Computed values

| formula | symmetry | functional | free path beyond which half of the heat is carried at 300 K by the Boltzmann equation in r2SCAN [nm] | share of the heat-carrying phonons' scattering that is by four-phonon collisions at 300 K by the Boltzmann equation in r2SCAN [%] |
|---|---|---|---|---|
| Cu2SeSnTe3Zn | Cm, monoclinic | r2SCAN+rVV10 | 136.3 | 15.0 |